Calculated properties

Crystal & Symmetry & System & Method & Remark & Result \\
\hline
Ni(110) substrate with a pseudomorphic Os coating & - & - & RPBE & the same calculation in r2SCAN+rVV10 missed its lab check on wetting; the program warned about an electronic state & incremental formation energy per atom of layer 3 vs. unstrained bulk metal 0.87 eV; energy cost per atom of placing the first monolayer in the second layer, with the substrate's top layer above it -0.69 eV \\
wurtzite ZnO doped with 4.17% Cd on the cation sites & - & σ = 0, Zn$_{46}$Cd$_{2}$O$_{48}$ SQS (one configuration), homogeneous P reversal, wurtzite → h-BN-like → inverted wurtzite & HSE06 on r2SCAN+rVV10 geometries & not checked against measurements & transition-state energy for polarization switching, relative to the initial polar state 131.0 meV per formula unit \\
MoP & P-6m2 & free-standing 0.63 nm diameter [10-10] nanowire, 12 atoms per repeat, as Mo6P6, 300 K, current along the wire & r2SCAN & not checked against measurements; partly reconstructed from the ideal cut & ballistic conductance at E − E$_{F}$ = -0.2 eV 2.00 G₀; ballistic conductance at E − E$_{F}$ = -0.1 eV 2.00 G₀; ballistic conductance at E − E$_{F}$ = +0.1 eV 1.69 G₀; ballistic conductance at E − E$_{F}$ = +0.2 eV 1.00 G₀ \\
O vacancy with added Cl near the amorphous HfO$_{2}$/amorphous InGaZn$_{4}$O$_{7}$ interface & - & within non-crystalline HfO$_{2}$, 0.2 Å from interface no. 1 & HISS & one site in one model; the defect moves or rebonds away from this site; a lower structure may be missing; not checked against measurements & energy change on passivation, atoms exchanged with Cl$_{2}$ molecules, Fermi level at midgap of amorphous InGaZn$_{4}$O$_{7}$ (negative if exothermic) 1.06 eV; ΔE of the reaction defect + HCl → passivated defect + 1/2 H$_{2}$ at E$_{F}$ = midgap of amorphous InGaZn$_{4}$O$_{7}$ (ΔE < 0 exothermic) 2.08 eV \\
SiF$_{3}$I on Ni/Si-terminated NiSi(111) & - & - & rev-vdW-DF2 & this method missed its lab check on binding energies & Gibbs adsorption energy within the harmonic approximation at 200 °C and 10 Pa 0.83 eV; Gibbs adsorption energy within the harmonic approximation at 300 °C and 10 Pa 1.07 eV; Gibbs adsorption energy within the harmonic approximation at 400 °C and 10 Pa 1.30 eV \\
amorphous indium gallium oxide with an atomic In:Ga ratio of 3:1 & - & Ga atom (with a share of the trapped electrons; neighbours O at 1.86, 1.88 and 1.89 Å; nearest metal In at 2.74 Å; 1.31 Å from the defect) at an O vacancy holding one H (charge -1; as H on metal; the missing O was bonded to 3 In and 1 Ga; nearest metals Ga at 1.3 Å, In at 1.7 Å, In at 2.6 Å, In at 2.6 Å and In at 3.7 Å) & r2SCAN & not checked against measurements; a learned potential made the glass; metals trap two of the electrons, and in HSE06 such forms are almost never as stable as charge +1; without the cell's charged background, about 0.2 eV higher per unit of positive charge; with the core hole its sign may differ & initial-state Ga 1s core-level binding energy shift relative to the Ga average in the defect-free film 0.51 eV; initial-state Ga 1s core-level shift (CLS) from the same atom's binding energy in the pristine structure 0.41 eV \\
TiCl$_{3}$ adsorbate on Al$_{3}$Ti(110), Al-terminated & - & - & optB88-vdW//rev-vdW-DF2 & the same calculation in rev-vdW-DF2 missed its lab check & binding energy to the surface (negative if bound) -2.62 eV; formation energy with Ti(s), HCl(g) and H$_{2}$(g) as reference states -5.53 eV \\
monoclinic (P21/c) HfO2 with Sr on 3.12% of the cation sites and compensating vacancies on 1.56% of the O sites & - & clamped to the polar phase's (111) plane at 0% biaxial strain, in its own lowest orientation, one quasi-random Hf31SrO63 cell & r2SCAN+rVV10 & not checked against measurements; the monoclinic phase is strongly distorted & average clamped static dielectric constant 25.9; ε$_{r}$,⊥ (static, clamped), long axis ~55° and twofold axis ~55° to the film's normal, normal within its acute angle 20.5; ⟨ε$_{∞}$⟩ 4.50; minimum principal value of the static relative permittivity tensor at fixed strain 15.5; middle eigenvalue of the static dielectric tensor at fixed strain 22.2; maximum principal value of the clamped static dielectric tensor (constant strain) 39.9 \\
relaxed Si$_{0.5}$Ge$_{0.5}$(001) capped with SiO$_{2}$ & - & model's 4 Si atoms bonded to three Si and one Ge in the Si0.5Ge0.5 in a stack & PBEsol on HSE06 geometries & atoms' shifts narrowly missed their lab check; one small model of the interface; the alloy is an ordered stand-in; the frozen core made Si's shifts 12% too large in test molecules & ⟨ΔE$_{B}$⟩ of Si 2p (initial state, zero at the mean line inside the Si$_{0.5}$Ge$_{0.5}$) -0.29 eV; minimum initial-state Si 2p core-level shift relative to the mean line inside the Si$_{0.5}$Ge$_{0.5}$ -0.72 eV; maximum initial-state chemical shift of the Si 2p binding energy from its average inside the Si$_{0.5}$Ge$_{0.5}$ -0.05 eV \\
a-Al$_{2}$O$_{3}$ slab with 7.2 surface OH per nm² & - & reaction OH* + HCOOH → O2CH* + H2O, in-plane cell area 1.11 nm² & r2SCAN+rVV10 & not checked against measurements; one patch of a glass that a learned potential made; the slab has a lower form & ΔE, separated reactants → adsorbed products -1.34 eV \\
a-WO$_{3}$ with 4.1 OH/nm² (W native oxide model) & - & reaction [C2H3O2]* + Hf(NMe2)4 → NMe2* + [C2H3O2]Hf(NMe2)3 (Hf(NMe2)4 = tetrakis(dimethylamido)hafnium) at a full inhibitor layer of acetic acid (bound by AcOH + OH* → C2H3O2* + H2O; 3.4 per nm²), less one molecule per cell,, in-plane cell area 1.46 nm² & HSE06-D3(BJ)//r2SCAN+rVV10 & not checked against measurements; from a constrained structure, not a true saddle; its electronic state is in doubt; may be too low, as electrons probably enter the slab's coarsely sampled conduction band; one patch of a glass that a learned potential made & apparent barrier (transition state vs. separated reactants) 0.59 eV; barrier height measured from the adsorbed state 2.04 eV \\
self-trapped holes (a peroxide at charge +2) in amorphous In-Ga-Zn oxide (In:Ga:Zn = 1:3:6) & - & on atoms within a few Å of an O site at the top of the valence band, originally bonded to Zn at 1.93 Å, Zn at 2.02 Å, Zn at 2.03 Å, Zn at 2.13 Å, Fermi level at the conduction band minimum, against the perfect film & HSE06 & a learned potential made the glass; not checked against measurements, and a related check on crystals missed; a single hole may be bound too weakly; one site in one model; includes a lasting rearrangement of the glass; a lower form of another sort isn't counted & charged-state formation energy (q = +1) 2.13 eV \\